Computed values

r2SCAN with half a core hole run on a-In–Ga–Zn–O with cation ratio In:Ga:Zn = 2:1:2, O atom (neighbours Ga at 1.86 Å (which has 4 O), Ga at 1.92 Å (5 O), Zn at 1.97 Å (4 O)), quenched, defect-free, sample ID 1, 1 eV broadening applied, energy calibrant: measured ZnO peak (remark: not checked against measurements; a learned potential made the glass) finished: O K-edge peak absorption cross section (single peak) = 1.28 Mb
LAK with a full core hole on r2SCAN geometries run on amorphous InGaZnO4, O atom (neighbours Ga at 1.91 Å (which has 5 O), In at 2.16 Å (5 O), In at 2.17 Å (5 O), In at 2.22 Å (6 O)), quenched, defect-free, sample ID 4, 1 eV broadening applied, energy calibrant: measured ZnO peak (remark: not checked against measurements; a learned potential made the glass) finished: cross section at the 1st of 3 maxima in the O K-edge NEXAFS spectrum = 1.12 Mb, cross section at the 2nd of 3 maxima in the O K-edge NEXAFS = 0.74 Mb, O K-edge absorption cross section at the 3rd of 3 peaks = 0.48 Mb
r2SCAN with half a core hole run on a-In–Ga–Zn–O with cation ratio In:Ga:Zn = 4:2:3, O atom (neighbours Zn at 1.93 Å (which has 4 O), Zn at 2.02 Å (4 O), In at 2.06 Å (5 O)), quenched, defect-free, sample ID 1, 1 eV broadening applied, energy calibrant: measured ZnO peak (remark: not checked against measurements; a learned potential made the glass) finished: cross section at the 1st of 3 maxima in the O K-edge NEXAFS spectrum = 1.01 Mb, cross section at the 2nd of 3 maxima in the O K-edge NEXAFS = 0.67 Mb, O K-edge absorption cross section at the 3rd of 3 peaks = 0.47 Mb
r2SCAN with half a core hole run on a-In–Ga–Zn–O with cation ratio In:Ga:Zn = 1:1:2, O atom (of a hydroxyl; neighbours In at 2.17 Å (which has 5 O), Zn at 2.26 Å (6 O), In at 2.27 Å (5 O); H at 0.971 Å; 0.97 Å from the defect) at interstitial H (charge +1; as a hydroxyl; nearest metals In at 2.5 Å, In at 2.6 Å, Zn at 2.7 Å, In at 2.8 Å and Zn at 2.8 Å), convolved with a 1 eV broadening function, energies calibrated on the observed peak of ZnO (remark: not checked against measurements; a learned potential made the glass) finished: cross section at the 1st of 2 maxima in the O K-edge NEXAFS spectrum = 0.92 Mb, cross section at the 2nd of 2 maxima in the O K-edge NEXAFS = 1.20 Mb
r2SCAN with a full core hole run on a-In–Ga–Zn–O with cation ratio In:Ga:Zn = 10:1:1, O atom (neighbours In at 2.04 Å (which has 5 O), In at 2.14 Å (5 O), In at 2.17 Å (6 O)), quenched, defect-free, sample ID 4, 1 eV broadening applied, energy calibrant: measured ZnO peak (remark: not checked against measurements; a learned potential made the glass) finished: cross section at the 1st of 3 maxima in the O K-edge NEXAFS spectrum = 1.08 Mb, cross section at the 2nd of 3 maxima in the O K-edge NEXAFS = 0.76 Mb, O K-edge absorption cross section at the 3rd of 3 peaks = 0.39 Mb
r2SCAN with a full core hole run on a-In–Ga–Zn–O with cation ratio In:Ga:Zn = 1:1:4, O atom (neighbours Zn at 1.91 Å (which has 4 O), Zn at 1.99 Å (4 O), Zn at 2.06 Å (4 O), In at 2.17 Å (6 O)), quenched, defect-free, sample ID 2, 1 eV broadening applied, energy calibrant: measured ZnO peak (remark: not checked against measurements; a learned potential made the glass) finished: cross section at the 1st of 3 maxima in the O K-edge NEXAFS spectrum = 1.32 Mb, cross section at the 2nd of 3 maxima in the O K-edge NEXAFS = 0.89 Mb, O K-edge absorption cross section at the 3rd of 3 peaks = 0.55 Mb
r2SCAN with half a core hole run on a-In–Ga–Zn–O with cation ratio In:Ga:Zn = 1:3:6, O atom (neighbours Ga at 1.87 Å (which has 4 O), Zn at 1.97 Å (4 O), Zn at 1.97 Å (4 O), Zn at 2.25 Å (5 O)), quenched, defect-free, sample ID 2, 1 eV broadening applied, energy calibrant: measured ZnO peak (remark: not checked against measurements; a learned potential made the glass) finished: cross section at the 1st of 3 maxima in the O K-edge NEXAFS spectrum = 1.15 Mb, cross section at the 2nd of 3 maxima in the O K-edge NEXAFS = 1.00 Mb, O K-edge absorption cross section at the 3rd of 3 peaks = 0.78 Mb
r2SCAN with half a core hole run on amorphous Ga2O3, O atom (neighbours Ga at 1.86 Å (which has 4 O), Ga at 1.89 Å (5 O), Ga at 1.94 Å (5 O)), quenched, defect-free, sample ID 1, 1 eV broadening applied, energy calibrant: measured ZnO peak (remark: not checked against measurements; a learned potential made the glass) finished: cross section at the 1st of 3 maxima in the O K-edge NEXAFS spectrum = 1.27 Mb, cross section at the 2nd of 3 maxima in the O K-edge NEXAFS = 1.34 Mb, O K-edge absorption cross section at the 3rd of 3 peaks = 0.43 Mb
LAK with a full core hole on r2SCAN geometries run on amorphous indium-gallium oxide (3:1 In:Ga), O atom (neighbours In at 2.08 Å (which has 4 O), In at 2.09 Å (5 O), In at 2.63 Å (6 O); 3.28 Å from the defect) at an O vacancy (charge 0; the missing O was bonded to 3 In and 1 Ga; nearest metals In at 1.9 Å, In at 2.2 Å, In at 2.5 Å, Ga at 3.1 Å and Ga at 3.5 Å), convolved with a 1 eV broadening function, energies calibrated on the observed peak of ZnO (remark: not checked against measurements; a learned potential made the glass; it may ionize in a larger cell; includes a lasting rearrangement of the glass) finished: cross section at the 1st of 3 maxima in the O K-edge NEXAFS spectrum = 0.65 Mb, cross section at the 2nd of 3 maxima in the O K-edge NEXAFS = 0.70 Mb, O K-edge absorption cross section at the 3rd of 3 peaks = 0.32 Mb
r2SCAN with a full core hole run on a-In–Ga–Zn–O with cation ratio In:Ga:Zn = 2:1:1, O atom (of a hydroxyl; neighbours Ga at 2.12 Å (which has 6 O), In at 2.18 Å (6 O), In at 2.33 Å (6 O); H at 0.978 Å; 0.98 Å from the defect) at interstitial H (charge +1; as a hydroxyl; nearest metals In at 2.6 Å, In at 2.8 Å, Ga at 2.8 Å, In at 2.9 Å and Ga at 3.1 Å), convolved with a 1 eV broadening function, energies calibrated on the observed peak of ZnO (remark: not checked against measurements; a learned potential made the glass) finished: O K-edge peak absorption cross section (single peak) = 1.39 Mb
LAK with a full core hole on r2SCAN geometries run on a-In–Ga–Zn–O with cation ratio In:Ga:Zn = 4:1:1, O atom (neighbours Ga at 1.88 Å (which has 5 O), Ga at 1.94 Å (5 O), Zn at 2.13 Å (6 O), In at 2.49 Å (6 O)), quenched, defect-free, sample ID 2, 1 eV broadening applied, energy calibrant: measured ZnO peak (remark: not checked against measurements; a learned potential made the glass) finished: cross section at the 1st of 3 maxima in the O K-edge NEXAFS spectrum = 1.47 Mb, cross section at the 2nd of 3 maxima in the O K-edge NEXAFS = 0.57 Mb, O K-edge absorption cross section at the 3rd of 3 peaks = 0.41 Mb
LAK with a full core hole on r2SCAN geometries run on amorphous indium-gallium oxide (1:1 In:Ga), O atom (neighbours Ga at 1.86 Å (which has 5 O), In at 2.05 Å (5 O), In at 2.24 Å (6 O)), quenched, defect-free, sample ID 3, 1 eV broadening applied, energy calibrant: measured ZnO peak (remark: not checked against measurements; a learned potential made the glass) finished: cross section at the 1st of 4 maxima in the O K-edge NEXAFS spectrum = 0.80 Mb, cross section at the 2nd of 4 maxima in the O K-edge NEXAFS = 0.88 Mb, O K-edge absorption cross section at the 3rd of 4 peaks = 0.89 Mb, peak absorption cross section σ_peak at the oxygen K edge (4th peak out of 4) = 0.44 Mb